Calculated properties

With r²SCAN, we obtain for C15 Co2Y a colour CIELAB (L*) of 81, a colour CIELAB (a*) of -6, a colour CIELAB (b*) of 5 and a colour CIELAB (C*) of 7. Calculations on IrPd2Pt9 in P4/mmm with r²SCAN yield a colour CIELAB (L*) of 90, a colour CIELAB (a*) of 0.00, a colour CIELAB (b*) of 3 and a colour CIELAB (C*) of 3. With r²SCAN, we obtain for monoclinic Al4Ag2Y3 in C2/m, No. 12 a colour CIELAB (L*) of 75, a colour CIELAB (a*) of 4, a colour CIELAB (b*) of 5 and a colour CIELAB (C*) of 6. With r²SCAN, we obtain for Sc2RuZn3 in R-3m a colour CIELAB (L*) of 79, a colour CIELAB (a*) of -2, a colour CIELAB (b*) of -2 and a colour CIELAB (C*) of 3. With r²SCAN, we obtain for tetragonal Sn3Pd4MgSr2 in P-4m2, No. 115 a colour CIELAB (L*) of 81, a colour CIELAB (a*) of 3, a colour CIELAB (b*) of 13 and a colour CIELAB (C*) of 13. With r²SCAN, we obtain for orthorhombic CuPd2Y2 in Immm, No. 71 a colour CIELAB (L*) of 76, a colour CIELAB (a*) of 2, a colour CIELAB (b*) of 4 and a colour CIELAB (C*) of 5. Calculations on monoclinic In3Pd2Sr4 in C2/m, No. 12 with r²SCAN yield a colour CIELAB (L*) of 83, a colour CIELAB (a*) of 1, a colour CIELAB (b*) of 13 and a colour CIELAB (C*) of 13. With r²SCAN, we obtain for tetragonal AuPt9Hf2 in P4/mmm, No. 123 a colour CIELAB (L*) of 84, a colour CIELAB (a*) of -5, a colour CIELAB (b*) of 4 and a colour CIELAB (C*) of 7. Calculations on tetragonal Au3AgSr2Sb4 in P-4m2, No. 115 with r2SCAN+rVV10 yield a colour CIELAB (L*) of 73, a colour CIELAB (a*) of -1, a colour CIELAB (b*) of -2 and a colour CIELAB (C*) of 2. Calculations on orthorhombic IrRh5Mg6 in Immm, No. 71 with r²SCAN yield a colour CIELAB (L*) of 78, a colour CIELAB (a*) of 3, a colour CIELAB (b*) of 4 and a colour CIELAB (C*) of 5. Calculations on tetragonal MgNdSi2 in I4_1/amd, No. 141 with r²SCAN yield a colour CIELAB (L*) of 77, a colour CIELAB (a*) of -1, a colour CIELAB (b*) of 1 and a colour CIELAB (C*) of 1. With r²SCAN, we obtain for La5CoGa2 in Pbam a colour CIELAB (L*) of 80, a colour CIELAB (a*) of 0.00, a colour CIELAB (b*) of -2 and a colour CIELAB (C*) of 2. With r²SCAN, we obtain for orthorhombic Zn3Ag2Pt in Cmmm, No. 65 a colour CIELAB (L*) of 92, a colour CIELAB (a*) of -6, a colour CIELAB (b*) of 35 and a colour CIELAB (C*) of 36. With r²SCAN, we obtain for orthorhombic Pt2Rh2La3Ge4 in Immm, No. 71 a colour CIELAB (L*) of 70, a colour CIELAB (a*) of 3, a colour CIELAB (b*) of -1 and a colour CIELAB (C*) of 3. With r²SCAN, we obtain for tetragonal Zn4Pd2Ir in I4/mmm, No. 139 a colour CIELAB (L*) of 78, a colour CIELAB (a*) of -3, a colour CIELAB (b*) of 4 and a colour CIELAB (C*) of 4. With r²SCAN, we obtain for tetragonal RhRuCaC2 in I-4m2, No. 119 a colour CIELAB (L*) of 69, a colour CIELAB (a*) of 1, a colour CIELAB (b*) of 4 and a colour CIELAB (C*) of 4. With r²SCAN, we obtain for hexagonal InAu2Ba in P6_3/mmc, No. 194 a colour CIELAB (L*) of 80, a colour CIELAB (a*) of -5, a colour CIELAB (b*) of 13 and a colour CIELAB (C*) of 14. With r²SCAN, we obtain for tetragonal AlPt12Hf3 in P4/mmm, No. 123 a colour CIELAB (L*) of 80, a colour CIELAB (a*) of 4, a colour CIELAB (b*) of -1 and a colour CIELAB (C*) of 4. Calculations on hexagonal SnPtCa in P-62m, No. 189 with r²SCAN yield a colour CIELAB (L*) of 79, a colour CIELAB (a*) of -6, a colour CIELAB (b*) of 8 and a colour CIELAB (C*) of 10. Calculations on tetragonal Zn2MoTi5 in I4/mmm, No. 139 with r²SCAN yield a colour CIELAB (L*) of 77, a colour CIELAB (a*) of -2, a colour CIELAB (b*) of -1 and a colour CIELAB (C*) of 2. With r²SCAN, we obtain for orthorhombic MoW in Cmmm, No. 65 a colour CIELAB (L*) of 81, a colour CIELAB (a*) of 0.00, a colour CIELAB (b*) of 2 and a colour CIELAB (C*) of 2. With r²SCAN, we obtain for tetragonal NbHfSi in I4/mmm, No. 139 a colour CIELAB (L*) of 79, a colour CIELAB (a*) of -2, a colour CIELAB (b*) of 4 and a colour CIELAB (C*) of 4. With r²SCAN, we obtain for cubic Mn2AgS4 in Fd-3m, No. 227 a colour CIELAB (L*) of 63, a colour CIELAB (a*) of -7, a colour CIELAB (b*) of -4 and a colour CIELAB (C*) of 8. With r²SCAN, we obtain for Ca3LaIn2 in Pmc21 a colour CIELAB (L*) of 79, a colour CIELAB (a*) of 0.00, a colour CIELAB (b*) of 6 and a colour CIELAB (C*) of 6.